First-principles data

According to r2SCAN, Y2InS4 in No. 227 has a volume of 26.0 Å³/atom. According to r2SCAN, BaLaScTcO6 in No. 146 has a density of 6.41 g/cm³, an energy above competing phases of 23 meV/atom and a cohesive energy of 6.43 eV/atom.